Computed values

Formula, Symmetry, System, Functional, Remark, Classical electron capture barrier at charge +4 from the configuration coordinate diagram [eV]
monoclinic HfO2, P21/c, "C on O's site, on the O site with 3 Hf neighbours at a mean 2.08 Å, net spin 0 μB at charge +4 and 1 μB at charge +3, in a metastable form at charge +4", HISS, "it has rearranged away from the named sites; from an extrapolated curve; such barriers missed their lab check, and real ones can be far lower", 1.15